AlN2Sc3 (P63/mmc), O at the N position, site fraction 1/16
functional: SevenNet-l3i5 (machine-learned potential)
substitution energy: -2.23 eV

ClScSe, neutral vacant Se site in a sheet, vs. pure elements, 36 atoms/cell
functional: HSE06
remark: doubtful: it includes the strain energy of another functional's geometry
defect formation energy: 4.38 eV

Pd5Zn4Al (P4/mmm), (110) surface, 8.6 Å film
functional: HISS
remark: doubtful: it includes the strain energy of another functional's geometry
surface energy: 1.28 J/m2

C5Si2Ti2W (R3m), neutral Si on the W site, vs. pure elements, 40 atoms/cell
functional: BEEF-vdW
remark: doubtful: it includes the strain energy of another functional's geometry
defect formation energy: -0.91 eV

VRuCoGa (F-43m), Ti substituting for V, 1 in 8
functional: r2SCAN
density of states within about 0.4 eV of the Fermi level: 0.513 states/eV per atom
spin polarisation near the Fermi level: 80.33 %
net spin moment of the cell: 7.051 μB
largest spin moment on one atom: 1.189 μB

TeZn (P6422), As at the Zn position, site fraction 1/12
functional: PBEsol
remark: doubtful: the moment doesn't fit the electron count, so bands are partly filled on this k-mesh
net spin moment of the cell: 0.778 μB
largest spin moment on one atom: 0.257 μB

AlGa5N6 (Pmm2), Ge at the Ga position (site 1 of 3), site fraction 1/20
functional: HSE06
substitution energy: 2.53 eV

Hf4NbZn5 (P4/mmm)
functional: r2SCAN+SOC
remark: doubtful: it includes the strain energy of another functional's geometry
energy of formation: -0.17 eV/atom

AsSc2Te (C2/m)
functional: rev-vdW-DF2
density of states within about 0.4 eV of the Fermi level: 0.487 states/eV per atom

Ba6Ni5O15 (R32), Pd at the Ni position (site 2 of 3), site fraction 1/5
functional: PBEsol
net spin moment of the cell: 2 μB
largest spin moment on one atom: 1.482 μB

Pt2SnU (P63/mmc)
functional: r2SCAN
density of states within about 0.2 eV of the Fermi level: 1.106 states/eV per atom
spin polarisation near the Fermi level: 36.64 %
largest spin moment on one atom: 1.735 μB

beta-Ag2CdI4 (101) surface (I-42m), 17.0 Å thin film
functional: HSE06
ionization energy: 6.78 eV

Te2Zr (R-3m), atomically thin sheet, 1L nanosheet
functional: rVV10
cleavage energy: 0.38 J/m2

BiRu2Sc, thin (110)-oriented layer, ≈9 Å thick, Ru → Os substitution at the outermost Ru sites
functional: PBEsol
work function: 4.08 eV

AlCr3Nb2 (R-3m), Sn at the Al position, site fraction 1/4
functional: LDA
remark: doubtful: it includes the strain energy of another functional's geometry
substitution energy: 1.18 eV

Ga4Se3S (Cm)
functional: rev-vdW-DF2
energy of mixing from GaSe and GaS in the P-6m2 structure: 5.630 meV/atom

Ni8Pt (100) surface (I4/mmm), 11.2 Å thin film
functional: PET-OMat-S (machine-learned potential)
surface energy: 2.26 J/m2

N2NbTa (P-62m)
functional: r2SCAN
theoretical band gap: 0.00 eV

In5N6Sc (P3m1)
functional: r2SCAN
theoretical widest gap near the Fermi level: 0.587 eV
theoretical gap between filled and empty levels: 0.587 eV

In8SSe4Te3 (P3m1), Br at the Se position (site 3 of 4), site fraction 1/12
functional: rVV10
remark: doubtful
substitution energy: 0.19 eV

Al4CO4 (Cmc21), S at the O position (site 2 of 3), 6.25% S-doped
functional: HSE06
theoretical widest gap near the Fermi level: 3.286 eV
theoretical gap between filled and empty levels: 3.286 eV

CaAg2Ga (Pnma), (100) surface, 3.9 Å film
functional: LDA
remark: doubtful
density of states within about 0.2 eV of the Fermi level: 0.503 states/eV per atom

In3LaTe6Y2 (C2/m), Bi at the Te position (site 2 of 2), site fraction 1/18
functional: PBEsol
theoretical gap between filled and empty levels: 0.000 eV

CrMnV3 (Cmcm)
functional: PET-OMat-S (machine-learned potential)
volume: 12.3 Å³/atom

Au5Ag2 (C2/c), (001) surface, 7.5 Å film
functional: PET-MAD-S 1.6 (machine-learned potential)
surface energy: 1.02 J/m2

Cd3Zn2S3Se2 (Imm2), (100) surface, 6.0 Å film
functional: r2SCAN
surface energy: 0.46 J/m2

Mo2Se2Te4Ti (P3m1), Br at the Te position (site 2 of 4), site fraction 1/16
functional: rVV10
net spin moment of the cell: 1 μB
largest spin moment on one atom: 0.197 μB

Ge2RhSiSr (I4mm), neutral vacant Rh site, 45-atom supercell
functional: r2SCAN+SOC
density of states within about 0.4 eV of the Fermi level: 0.342 states/eV per atom

CdS3Zn2 (R3m), neutral vacant S site (next to 1 Cd and 3 Zn), 24-atom supercell
functional: PBEsol
theoretical widest gap near the Fermi level: 1.404 eV
theoretical gap between filled and empty levels: 1.404 eV

CoIr (R3m)
functional: rev-vdW-DF2
remark: not the ground state
density of states within about 0.4 eV of the Fermi level: 1.295 states/eV per atom
spin polarisation near the Fermi level: -16.34 %
largest spin moment on one atom: 1.596 μB

Y6GaSb2 (P-62m)
functional: SG4
density of states within about 0.2 eV of the Fermi level: 1.645 states/eV per atom

Fe2CoPd3 (P4/mmm), (101) surface, 10.3 Å film
functional: HSE06
remark: doubtful: it includes the strain energy of another functional's geometry
surface energy: 1.56 J/m2